Calculated properties

Q: What does PBE+D3(BJ) give for the (110) surface of CuAlTe2 [I-42d] (8.6 Å film)?
A: The ionization energy is 5.0 eV.